Simulation summary

vdW-DF-C09 gives trigonal calcium lanthanum nickel arsenide CaLaNi$_{2}$As$_{2}$ (space group P$\bar{3}$m1, No. 164) (remark: doubtful: it includes the strain energy of another functional's geometry) a ΔE$_{f}$ of -0.95 eV per atom. r2SCAN+SOC predicts that Hf2Ti2C3 (space group I4/mmm) has a ΔE$_{f}$ of -0.89 eV per atom. DFT (PBEsol) gives tetragonal lanthanum copper mercury silicide LaCu$_{2}$HgSi (space group I4mm, No. 107) a ΔE$_{f}$ of -0.41 eV per atom. SCAN gives tetragonal HfZrMoRh intermetallic (space group P4mm, No. 99) (remark: doubtful: it includes the strain energy of another functional's geometry) a ΔE$_{f}$ of -0.56 eV per atom. r2SCAN+SOC predicts that tetragonal lead cadmium mercury selenide PbCd$_{2}$Hg$_{2}$Se$_{5}$ (space group I$\bar{4}$m2, No. 119) has a ΔE$_{f}$ of -0.47 eV per atom. HSE06 hybrid DFT gives tetragonal Pd$_{3}$Cu intermetallic (space group I4/mmm, No. 139) (remark: doubtful: it includes the strain energy of another functional's geometry) a ΔE$_{f}$ of -0.12 eV per atom. PET-OMat-S+D3(BJ) (machine-learned potential) gives LiCdTeI (space group R3m) a ΔE$_{f}$ of -0.85 eV per atom. BLYP gives SnGeSTe (space group Cm) (remark: doubtful: it includes the strain energy of another functional's geometry) a ΔE$_{f}$ of -0.14 eV per atom. MS2 gives tetragonal cobalt rhodium silicide CoRh$_{3}$Si$_{8}$ (space group P422, No. 89) (remark: doubtful: it includes the strain energy of another functional's geometry) a ΔE$_{f}$ of -0.30 eV per atom. DFT-LDA predicts that MoWO5 (space group I4mm) has a ΔE$_{f}$ of -2.19 eV per atom. MACE-MPA-0 (machine-learned potential) gives trigonal Hf$_{2}$FePd$_{9}$ intermetallic (space group P$\bar{3}$m1, No. 164) (remark: not the ground state) a ΔE$_{f}$ of -0.62 eV per atom. HSE06 hybrid DFT predicts that YFeAl2 (space group Cmcm) has a ΔE$_{f}$ of -0.35 eV per atom. r2SCAN+SOC predicts that Sc2Se3 (space group C2/c) (remark: doubtful: it includes the strain energy of another functional's geometry) has a ΔE$_{f}$ of -1.95 eV per atom. r2SCAN meta-GGA predicts that orthorhombic Ba$_{4}$SeS$_{2}$Te (space group Pmmm, No. 47) has a ΔE$_{f}$ of -2.30 eV per atom. optPBE-vdW gives rhombohedral CaAgSCl (space group R3m, No. 160) a ΔE$_{f}$ of -1.54 eV per atom. HSE06 hybrid DFT gives Ca2O2BrCl2 (space group C2/m) a ΔE$_{f}$ of -1.82 eV per atom.